DFT results

- MgZrIrAl (F-43m, No. 216): DFT (r2SCAN) elastic constant C44 102.7 GPa, Poisson's ratio (Hill average) 0.305, longitudinal speed of sound in a polycrystal 5.366 km/s, transverse speed of sound in a polycrystal 2.843 km/s, elastic Debye temperature 371.4 K
- CdHgSSe (Pmm2, No. 25): Stillinger-Weber (force field) volume 26.4 Å³/atom